First-principles data

compound  space group  case  method  remark  CBM depth below vacuum [eV]
PtSnS2Se2  C2/m  two-dimensional (2D) nanosheet, thickness 1 layer  HSE06+D3  doubtful  4.45
KHBr2  P63/mmc  (11-20) surface, 12.8 Å film  optPBE-vdW  -  2.36
AlB2N3  P6_3/mcm  two-dimensional (2D) nanosheet, 3 monolayers  N12  -  1.63
CaBaS2(11-20) surface  P6_3/mmc  8.3 Å thick film  HSE06 hybrid DFT  -  1.47
AuAsTe  Pca2_1  two-dimensional (2D) nanosheet, 2 monolayers  v2-sregTM  -  4.18
InScSe2(11-20) surface  R3m  9.6 Å thick film  r2SCAN+SOC  -  3.77
AuScCaTe3(010) surface  P2_1/m  10.3 Å thick film  r2SCAN meta-GGA  -  4.21
Tl3ClBr2(001) surface  Immm  13.7 Å thick film  r2SCAN meta-GGA  -  2.67
Mg2SeI2  -  S substituting for Se in a sheet, 1 in 7  N12-SX  -  2.99
ZnCdMg2O4(100) surface  I-42m  11.8 Å thick film  DFT-LDA  -  6.17
RhMgRbCl6(11-20) surface  P312  9.4 Å thick film  r2SCAN meta-GGA  -  5.71
hexagonal lanthanum oxysulphide(11-20) surface  P-3m1  6.0 Å thick film  HSE06@PBE  -  1.33
Ga3TeSeS  -  Al substituting for Ga (next to 1 Ga, 1 S and 2 Te) in a sheet, 5.56% Al  MVS  doubtful  3.47
potassium tetrachloridoferrate(III)  P2_1/c  (001) face, 9.7 Å thick film  HSE06 hybrid DFT  -  4.91
Ge3Si(010) surface  Pmm2  19.5-Å-thick slab passivated with hydrogen  r2SCAN meta-GGA  -  3.73
GaAl2AsSb2  Cm  (010) surface, 8.5 Å film  DFT (PBEsol)  -  4.19
CrCa2N3(100) surface  P-1  9.4 Å thick film  HISS  -  1.22
PbFAt  -  Pb-site Sb in a sheet, 1 out of 8  HSE03  doubtful  4.20
Bi2Sb4Se4Te5  Cm  two-dimensional (2D) nanosheet, 2 monolayers  PBEsol+D3(BJ)  doubtful  4.66
Al2PAs  Pmn21  (100) surface, 9.8 Å film  r2SCAN meta-GGA  -  3.74
ruthenium triiodide  R-3  two-dimensional (2D) nanosheet, thickness 1 layer  r2SCAN+rVV10+SOC  -  5.41
BeMgSe2(010) surface  Cm  9.6 Å thick film  DFT (PBEsol)  -  3.37
As2OS2  P1  two-dimensional (2D) nanosheet, 2 monolayers  HSE06+D3  -  3.62
HgCdTe2  P2_1/c  two-dimensional (2D) nanosheet, thickness 1 layer  HSE12  -  3.74